HSE06 on r2SCAN geometries run on amorphous-phase InGaZnO₄, O atom (bonded to 4 In at 2.09 to 2.32 Å), defect-free, quenched sample 3 (remark: such values missed their lab check; a learned potential made the glass) finished: quadrupole coupling C_Q of ¹⁷O = 3.88 MHz
LAK on r2SCAN geometries run on amorphous-phase Ga₂O₃, O atom (bonded to 3 Ga; 2.59 Å from the defect) at an O vacancy holding two H (charge 0; as two H on metals; the missing O was bonded to 3 Ga; nearest metals Ga at 1.6 Å, Ga at 1.8 Å, Ga at 2.7 Å, Ga at 2.8 Å and Ga at 3.4 Å) (remark: such values missed their lab check; a learned potential made the glass) finished: quadrupole coupling C_Q of ¹⁷O = 6.21 MHz